Computed values

* bare W(110) slab, intact adsorbed GaEt3, adsorbed at an areal density of 0.88/nm²: r2SCAN on r2SCAN+rVV10 geometries (remark: at best metastable, as a reacted form is lower) Φ (with adsorbate) 3.97 eV
* distorted cubic TaN(100) without adsorbates, intact adsorbed AlMe2(OiPr), adsorbed at an areal density of 0.65/nm²: r2SCAN on r2SCAN+rVV10 geometries (remark: the thin slab distorts; the surface is metastable, as it has a lower form) Φ (with adsorbate) 3.04 eV
* Ir(111), with a quarter layer of O in fcc hollows (2×2), intact adsorbed WOCl4, coverage 0.98 per nm²: r2SCAN on r2SCAN+rVV10 geometries (remark: partly dissociated, with a bond stretched by over 18%; at best metastable, as a reacted form is lower; a bond of the surface opens) Φ (with adsorbate) 6.45 eV
* bare Ta(110) slab, reacted MoF6 (split into F4Mo (on Ta) and 2 × F (on Ta)), adsorbed at an areal density of 0.81/nm²: r2SCAN on r2SCAN+rVV10 geometries (remark: other products may be lower) Φ (with adsorbate) 4.60 eV